Computed values

1. Ba5ScTi4O15 (space group Cm): r²SCAN volume 13.3 Å³ per atom
2. Ca0.75Ce0.25Rh2 (space group Fd-3m, cubic), configurationally random alloy: r²SCAN volume 17.6 Å³ per atom